S on Si's site with added H near the interface of SiO2 on Si(001) (model 3), 3.7 Å into the Si from interface 1; TASK (remark: one site in one model; shallow levels aren't counted); ground-state charge state in the p-type limit (E$_F$ at the Si VBM) 1 e; stable defect charge at the n-type limit of the Si gap (E$_F$ = E$_{CBM}$) 0.00 e